{"formula": "Sc2Pd3Pt", "sg": "R-3m", "xc": "SevenNet-l3i5 (machine-learned potential)", "lowest ω_opt(Γ) (< 0 if imaginary) [cm-1]": -65.92}
{"formula": "magnesium zinc sulfide MgZn₂S₃", "sg": "P3m1, trigonal", "case": "constrained to the MgCd₂S₃ lattice", "xc": "r2SCAN", "lowest ω_opt(Γ) (< 0 if imaginary) [cm-1]": 42.09}
{"formula": "chalcopyrite AgGaTe₂", "case": "(110) plane strained biaxially by -1.5%", "xc": "PET-OMat-S (machine-learned potential)", "lowest ω_opt(Γ) (< 0 if imaginary) [cm-1]": 24.94}
{"formula": "AgAlSnTe4", "sg": "I-4", "xc": "LDA", "lowest ω_opt(Γ) (< 0 if imaginary) [cm-1]": 46.69}
{"formula": "NaAgCdSiTe₄", "sg": "I4̄, tetragonal", "xc": "HISS", "lowest ω_opt(Γ) (< 0 if imaginary) [cm-1]": 26.00}
{"formula": "MoSi5C6", "sg": "P3m1", "xc": "PBEsol", "lowest ω_opt(Γ) (< 0 if imaginary) [cm-1]": 86.75}
{"formula": "Ge2BiSbTe5", "sg": "R3m", "xc": "r2SCAN+rVV10", "lowest ω_opt(Γ) (< 0 if imaginary) [cm-1]": 25.89}
{"formula": "C₄N₆", "sg": "Cmce, orthorhombic", "xc": "HSE06+D3(BJ)", "lowest ω_opt(Γ) (< 0 if imaginary) [cm-1]": 51.92}
{"formula": "hafnium germanide Hf₂Ge", "sg": "I4/mcm, tetragonal", "xc": "PET-OMAD-S (machine-learned potential)", "lowest ω_opt(Γ) (< 0 if imaginary) [cm-1]": 80.86}
{"formula": "titanium niobium carbide Ti₂Nb₂C₃", "sg": "I4/mmm, tetragonal", "xc": "PBEsol", "lowest ω_opt(Γ) (< 0 if imaginary) [cm-1]": 212.0, "phonon resistivity ρph perpendicular to c at T = 300 K [μΩ·cm]": 24.12, "phonon resistivity ρph parallel to c at T = 300 K [μΩ·cm]": 41.27, "total EPC strength λ": 0.476, "mean free path le of conduction electrons at 300 K [nm]": 4.156}
{"formula": "SiH₃I", "sg": "Pmn2₁, orthorhombic", "xc": "CHGNet 0.3.0+D3(BJ) (machine-learned potential)", "lowest ω_opt(Γ) (< 0 if imaginary) [cm-1]": 13.65}
{"formula": "InGa2P2As", "sg": "I-4m2", "case": "at 1 GPa", "xc": "GFN1-xTB (tight binding)", "lowest ω_opt(Γ) (< 0 if imaginary) [cm-1]": 60.19}